Calculated properties

[r2SCAN] amorphous phase of In-Ga-Zn-O with 2:1:2 cation stoichiometry, O atom (bonded to 1 In, 1 Ga and 2 Zn; 2.79 Å from the defect) at interstitial H (charge -1; as H on metal; nearest metals In at 1.8 Å, In at 2.0 Å, Zn at 2.4 Å, Zn at 2.7 Å and In at 3.2 Å) (remark: not checked against measurements; a learned potential made the glass; usually not the lowest form at this charge; without the cell's charged background, about 0.2 eV higher per unit of positive charge; with the core hole its sign may differ): initial-state ΔBE(O 1s) vs. the O mean in the defect-free film = 0.34 eV, O 1s binding energy shift in the initial-state approximation, relative to the same atom without the defect = -0.14 eV
[HSE06 on r²SCAN geometries] amorphous Ga-Zn-O with Ga:Zn = 2:1, O atom (bonded to 2 Ga and 1 Zn; 3.45 Å from the defect) at an O vacancy holding one H (charge +1; as H on metal; the missing O was bonded to 3 Ga; nearest metals Ga at 1.8 Å, Ga at 1.9 Å, Ga at 2.8 Å, Ga at 3.5 Å and Ga at 3.7 Å) (remark: such values missed their lab check; a learned potential made the glass; includes a lasting rearrangement of the glass): NQCC C_Q for ¹⁷O = -5.48 MHz
[ωB97M-V/C-PCM//B3LYP-D4] the aqueous cleavage of the Si-O bond of Si(OH)3-OB(OH)2 (a cluster model of borosilicate glass) by water (helped by NH3), 3 further explicit waters, etchant at 1 mol/L, associative path (remark: this method missed its lab check): maximum Gibbs energy rise from the reactants or any minimum to a later transition state at 25 °C = 55.7 kJ mol⁻¹, log10 of the pseudo-first-order Eyring rate constant per bond in s⁻¹ at 25 °C and 1 mol/L etchant = 3.0
[r2SCAN] molybdenum phosphide (MoP) in P-6m2, nickel dopant on a molybdenum site, rich limits from the elemental reference phases or the onset of spontaneous vacancy formation, neglecting secondary compound phases (remark: not checked against measurements): heat of solution of bulk nickel at the Mo-rich limit = 1.67 eV, heat of solution of bulk nickel at the P-rich limit = 0.25 eV
[HSE06] single Al atom adsorbed on a free-standing β-arsenene monolayer (remark: such sites, shapes and spins missed their lab check): h_Al above the outer atomic plane (q = 0) = 0.50 Å, net atomic charge of Al from Bader analysis, charge state 0 = 1.88 e, net spin magnetic moment (q = -1) = 0.0 μB, nearest-neighbor Al–As distance in charge state -1 = 2.38 Å, net atomic charge of Al from Bader analysis, charge state -1 = 1.85 e
[HSE06] O vacancy decorated with 2 H atoms near the amorphous HfO2/amorphous InGa3Zn2O8 interface, 0.7 Å into the a-InGa3Zn2O8 from interface 1 (remark: one site in one model; a nearby site is lower; a lower state of another sort isn't counted; a lower structure may be missing; the passivant doesn't stay bonded at the defect; not checked against measurements): total binding energy with respect to 2 isolated H atoms (positive = stable), with the charge state held at +2 = 5.30 eV
[HSE06 ΔSCF on r²SCAN geometries] amorphous In-Ga-Zn oxide (In:Ga:Zn = 2:3:1), O atom (neighbours In at 2.08 Å (which has 6 O), In at 2.09 Å (6 O), In at 2.14 Å (6 O)), defect-free, quenched sample 7 (remark: not checked against measurements; a learned potential made the glass): O 1s BE shift vs. mean O BE of the defect-free film = -0.60 eV
[DD-r²SCAN] sapphire (aluminum oxide), platinum dopant on an aluminum site, total spin moment of 2 μB in the -1 charge state and 1 μB in the -2 charge state (remark: one charge is never the lowest (negative U); such values missed their lab check): ΔE_rel at q = -1, initial geometry q = -2 = 2.38 eV, Huang–Rhys factor in charge state -1, starting from the geometry of charge state -2 = 98, effective phonon frequency ħΩ for charge state -1 in the -1/-2 configuration coordinate diagram = 21 meV, ΔE_rel at q = -2, initial geometry q = -1 = 1.84 eV, Huang–Rhys factor in charge state -2, starting from the geometry of charge state -1 = 99, effective phonon frequency ħΩ for charge state -2 in the -1/-2 configuration coordinate diagram = 15 meV
[r2SCAN] an O vacancy with added N near the interface of amorphous Al2O3 on amorphous InGaZnO4, 2.5 Å into the amorphous InGaZnO4 from interface 2 (remark: one site in one model; a nearby site is lower; a lower state of another sort isn't counted; a lower structure may be missing; the defect moves or rebonds away from this site; an unsure charge correction; not checked against measurements): binding energy Eb referenced to an isolated N atom, positive for a bound state, for the Fermi level at the valence band maximum of amorphous InGaZnO4 = 6.95 eV, binding energy Eb referenced to an isolated N atom, positive for a bound state, for the Fermi level at the middle of the amorphous InGaZnO4 band gap = 4.95 eV
[rev-vdW-DF2] NO adsorbed on Ru(0001) precovered with 1.9 (MeCp) per nm², 1.59 nm² cell (remark: this method missed its lab check on clean surfaces): adsorption energy (negative values indicate binding) = -3.02 eV
[RPBE//rev-vdW-DF2] Ir(EtCp)(CO)2 adsorbed on Ir(111) precovered with 7.4 O per nm², 1.61 nm² cell (remark: the same calculation in rev-vdW-DF2 missed its lab check on clean surfaces): adsorption energy (negative values indicate binding) = 0.64 eV
[r²SCAN on r²SCAN+rVV10 geometries] OH- and H-passivated Si(100)-2×1 (one of each per dimer, OH lining one side of the row and H the other), Cl atom (bonded to Nb; Cl-Nb 2.33 Å; one of 4 alike) of intact adsorbed NbCl5, adsorbate coverage of 0.85 per nm² (remark: the surface is metastable, as it has a lower form; less sure, as electrons probably drifted into a level that the hole pulls down): Bader atomic charge q(Cl) in the core-hole final state, hole charge counted = 0.08 e, increase in the adsorbate's Bader electron population with the core hole (an overestimate of the charge transfer) = 0.25
[r²SCAN+rVV10] non-crystalline Zn2SiO4, reaction Si-O + HCl → Si-Cl + H-O of one molecule with one Si-O bond, at one 1.65 Å bond picked for a low transition state, with the attacked Si bonded to 4 O, and the leaving O to 1 Si and 3 Zn at angles of 89°, 121° and 123° to the bond, in the product (remark: a learned potential made the glass; other bonds change too; the molecule splits at another bond first; the attacked bond doesn't fully break): distance between the attacked Si and the leaving O = 1.95 Å, Si–Cl distance (attacked atom to the molecule's Cl) = 2.15 Å, distance d(Cl–H) between the molecule's Cl and the H being transferred = 3.48 Å, distance between the leaving-group oxygen and the transferring hydrogen = 0.98 Å
[r²SCAN+rVV10] bare (100) facet of NiO, etch step CF3I(g) → CF3 (near the surface, with no covalent bond to it) + I (on 2 Ni) (CF3I breaking its C-I bond), lateral cell area of 1.38 nm² (remark: not checked against measurements; a structure isn't fully relaxed; no Hubbard U): activation energy Ea, referenced to the adsorbed state = 1.06 eV, transition state energy with respect to the separated reactants = 0.39 eV, overall activation energy, taken as the largest climb from any state to a later one = 1.06 eV
[G0W0@ωB97X-D3(BJ)//ωB97X-D3(BJ)] gaseous n-C4F9, name: nonafluorobutyl radical (remark: not checked against measurements): binding energy of the occupied level numbered 19 from the HOMO, degenerate sets counted once = 23.9 eV, binding energy of the occupied level numbered 20 from the HOMO, degenerate sets counted once = 25.8 eV, binding energy of the occupied level numbered 21 from the HOMO, degenerate sets counted once = 27.1 eV, binding energy of the occupied level numbered 22 from the HOMO, degenerate sets counted once = 39.1 eV, binding energy of the occupied level numbered 23 from the HOMO, degenerate sets counted once = 40.4 eV, binding energy of the occupied level numbered 25 from the HOMO, degenerate sets counted once = 41.1 eV
[r²SCAN-D4//rev-vdW-DF2] gaseous GaC13H27O2 in the saturated vapor over solid Ga2(C5H9O2)2(C4H9)4 (C5H9O2 has SMILES [O-]CC1CCCO1, C4H9 has SMILES [CH2-]C(C)C), hypothetical P-1 molecular crystal with the packing of its Al counterpart, primitive cell with Z = 1 (remark: the same calculation in rev-vdW-DF2 missed its lab check on differences between like compounds; melting and decomposition are ignored; this method overstates metal-organics' vapor pressures, on average over tenfold): mole fraction at the temperature giving a vapor pressure of 1 Torr = 0.0030
[r2SCAN] amorphous In-Zn oxide (In:Zn = 5:1), O atom (bonded to 4 In; 3.40 Å from the defect) at an O vacancy holding one H (charge +1; as H on metal; the missing O was bonded to 4 In; nearest metals In at 2.1 Å, In at 2.2 Å, In at 2.2 Å, In at 2.4 Å and In at 3.8 Å) (remark: such values missed their lab check; a learned potential made the glass; includes a lasting rearrangement of the glass): NQCC C_Q for ¹⁷O = 2.54 MHz, quadrupolar asymmetry parameter ηQ = 0.48
[RPBE//rev-vdW-DF2] the reaction (Cp)* → CHCHCHCHCH* on Al-terminated NiAl(100): ETS − EIS, with the adsorbed reactant as initial state = 1.61 eV
[r²SCAN+rVV10] polar Pca2₁ ZrO2 containing Y on 12.5% of cation sites together with compensating O-site vacancies on 3.12% of O sites, epitaxial constraint: polar phase (001), biaxial strain 0%, orientation of lowest energy for this phase, 1 SQS, Zr28Y4O62 (remark: not checked against measurements): shortest pseudocubic lattice parameter = 5.101 Å, intermediate pseudocubic lattice constant = 5.154 Å, pseudocubic long-axis length = 5.283 Å
[ωB97M-V/SMD//B3LYP-D4] oxidation of the Si–Si bond in the silicon cluster model Si(SiH3)F2-SiH3 by HO2⁻ in aqueous solution, stepwise oxidative pathway, 1 M etchant, 6 added explicit waters (remark: this method missed its lab check): Gibbs free energy of the reactant complex relative to the separated reactants at 25 °C = 10.7 kJ mol⁻¹, free energy of intermediate 1 (adduct) at 25 °C with respect to the separated reactants = 6.9 kJ mol⁻¹, TS2 free energy referenced to the free reactants (H-transfer step, T = 25 °C) = 14.9 kJ mol⁻¹, G_rel of intermediate 2 (adduct, 25 °C, reference: reactants at infinite separation) = -40.6 kJ mol⁻¹, G_rel(TS3) referenced to separated reactants, Si-O bond making, Si-Si and O-O bond breaking plus H transfer, 25 °C = -10.1 kJ mol⁻¹, ΔG(separated reactants → product complex) at 25 °C = -597.6 kJ mol⁻¹
[PBEsol] wurtzite BeO with Zn on 25% of the cation sites, stress-free, one quasi-random Be36Zn12O48 cell, single domain (remark: not checked against measurements): C11 = 337 GPa, C12 = 128 GPa, C13 = 108 GPa, C33 = 364 GPa, C44 = 95 GPa
[rev-vdW-DF2] β-phase Si3N4(0001) (areal densities: OH 6.0 nm⁻², NH 6.0 nm⁻²), ordered monolayer of the aminosilane C11H19NSi (O-H* + R-SiMe2(NMe2) → O-SiMe2R* + HNMe2, R = benzyl), packing density 2 molecules/nm², 1 per supercell (remark: this kind of calculation missed its lab check): coating thickness t (highest atom of the surface before coating to highest atom of the monolayer, H ignored) = 5.5 Å
[PBE0-D3(BJ)/SMD//B3LYP-D4] aqueous oxidation of the Si-Si bond of SiH2(NH2)-SiH3 (a cluster model of silicon-rich nitride) by H2O2, stepwise oxidative pathway, 1 M etchant, 3 added explicit waters (remark: this method missed its lab check; the change with temperature is unreliable; probably overstates the barrier, as another protonated group would leave first): log10 of the pseudo-first-order Eyring rate constant per bond in s⁻¹ at 80 °C and 1 mol/L etchant = 2.7
[r2SCAN] amorphous In-Ga-Zn oxide (In:Ga:Zn = 4:1:1), 13 non-hydroxyl O atoms (those within 4 Å of the defect) at interstitial H (charge +1; as a hydroxyl; nearest metals Ga at 2.6 Å, In at 2.6 Å, In at 2.8 Å, In at 3.0 Å and In at 3.3 Å) (remark: not checked against measurements; a learned potential made the glass; the structure isn't a minimum in HSE06; includes a lasting rearrangement of the glass; without the cell's charged background, about 0.2 eV higher per unit of positive charge): average initial-state O 1s BE shift vs. the same atoms in the defect-free cell = 0.21 eV
[HSE06 on r²SCAN geometries] single Sc impurity in hydrogenated a-SiC with 42% H, charge state +3, EF at midgap, averaged over the lowest-energy site of each cell (remark: not checked against measurements; the glass is a bond-switching model; charge or spin leaves the guest in some cells; the glass settled further in some cells): solution energy relative to a free Sc atom = 0.61 eV
[PBEsol] diamond-cubic Ge in Fd-3m, Si on Ge's site next to Si on Ge's site, at the measured lattice, charge 0, D3d symmetry, local vibrational mode: the 3rd highest of 3, shared by the defect's Si and Si, 2-fold degenerate: ω_harm (64-site cell, 1 k-point) = 348 cm^-1
[r²SCAN+rVV10] ZrCl4 adsorbed on bare 4H-SiC(11-20), coverage 0.93 per nm², intact: net QTAIM charge of the adsorbate = -0.35 e, vacuum level shift ΔE_vac due to adsorption = -0.16 eV
[LAK on r²SCAN geometries] amorphous Ga-Zn-O with Ga:Zn = 1:1, H atom (of a hydroxyl; nearest O at 0.974 and 2.02 Å; its O has Ga at 1.92 Å (which has 4 O), Ga at 1.95 Å (4 O)) at an O vacancy holding two H (charge +2; as one H on metal and a hydroxyl; the missing O was bonded to 2 Ga and 1 Zn; nearest metals Ga at 1.9 Å, Ga at 1.9 Å, Ga at 3.5 Å, Zn at 3.8 Å and Ga at 3.8 Å) (remark: such values missed their lab check, which had only other elements; a learned potential made the glass; includes a lasting rearrangement of the glass): ²H quadrupole coupling constant C_Q = 0.265 MHz, quadrupolar asymmetry parameter ηQ = 0.10
[r2SCAN] palladium silicide (Pd2Si) in P-62m, vacancy-mediated migration of scandium, substitutional on the Pd site, paired with V_Pd: net Bader charge of the Sc atom in the transition state = 1.66 e, local magnetic moment on Sc in the transition state = 0 μB, relaxation volume ΔV_rel at the transition state = 8.3 Å3, shortest Sc-Pd interatomic distance at the saddle point = 2.55 Å, shortest Sc-Si interatomic distance at the saddle point = 2.75 Å
[RPBE//rev-vdW-DF2] Cu(P(CH3)3)(acac) adsorbed on Al-terminated θ-CuAl2(001) precovered with 21.9 Cu per nm², 1.83 nm² cell, acac: acetylacetonate (remark: the same calculation in rev-vdW-DF2 missed its lab check on clean surfaces; the surface itself rearranges; a bond is so stretched that an adsorbate may be little more than its pieces; the layer rearranges into a lower form than its reference; an adsorbed state may be short-lived; it may split as it lands; the layer is metastable): adsorption energy (negative values indicate binding) = -0.53 eV
[r2SCAN] platinum dialuminide (PtAl2) in Fm-3m, fluorite, sheared on the (111) plane in the [11-2] direction, all other stresses relaxed to zero (remark: past the first instability in r2SCAN): strain normal to the shear plane at 35% shear strain = -13.9 %
[r2SCAN] gallium(III) arsenide (GaAs), silver dopant on a gallium site, total spin moment of 1 μB in the -1 charge state and 0 μB in the -2 charge state (remark: such values missed their lab check): ΔE_rel at q = -1, initial geometry q = -2 = 0.08 eV, Huang–Rhys factor in charge state -1, starting from the geometry of charge state -2 = 5.2, effective phonon frequency ħΩ for charge state -1 in the -1/-2 configuration coordinate diagram = 13 meV, ΔE_rel at q = -2, initial geometry q = -1 = 0.09 eV, Huang–Rhys factor in charge state -2, starting from the geometry of charge state -1 = 5.7, effective phonon frequency ħΩ for charge state -2 in the -1/-2 configuration coordinate diagram = 13 meV